Calculated properties

α-cristobalite SiO2(101) surface with 4.9 single silanol groups per nm², band of the umbrella of CH3 bonded to N (mixed with the antisymmetric deformation of CH3 bonded to Si; 2 modes per cell) at the reacting site after the step O-H* + SiMe2(NMe2)2 → O-SiMe2(NMe2)* + HNMe2, A_cell = 1.6 nm²
functional: r2SCAN+rVV10
remark: not checked against measurements; the product may have lower forms
integrated IR absorption intensity per cell, polarised along the surface normal: 1.9 km/mol

clean Si(001)-2×1, band of the umbrella of CH3 bonded to Si (one mode per cell) at the reacting site after the step SiH3CH3(g) → SiH2CH3* + H* (at the two atoms of one dimer (bare Si and bare Si)), 2.4 nm² cell
functional: rev-vdW-DF2
remark: not checked against measurements; the product may have lower forms
integrated IR absorption intensity per cell, polarised along the surface normal: 0.4 km/mol